Calculated properties

Q: What does r²SCAN+rVV10 give for an N atom (in C2H6N; bonded to 2 C, and to Al of the surface) of the adsorbed product of the step SiMe3(NMe2) → SiMe3* + NMe2* on bare (10-10) face of AlN (1.08 nm⁻² coverage) (remark: the product may have lower forms)?
A: The bond length d(N-C) is 1.45 angstrom, the distance from adsorbate N to the bonded surface Al atom is 1.83 angstrom and the vertical distance above the highest heavy atom of the adsorbate-free surface is 1.9 angstrom.